DFT results

1. (2×1)-reconstructed Ge(100) surface with one Ge–OH and one Ge–H per dimer, all Ge–OH on the same side of the row, surface O atom (bonded to Ge, and to Ti of the adsorbate; 0.1 Å above the adsorbate-free surface's top heavy atom) beside the adsorbed product of the step O-H* + Ti(OiPr)4 → O-Ti(OiPr)3* + iPrOH, coverage 0.78 per nm²: r2SCAN+rVV10 (remark: the product may have lower forms) bond length O-Ge 1.79 Å, bond length O-Ti (to the adsorbate) 1.81 Å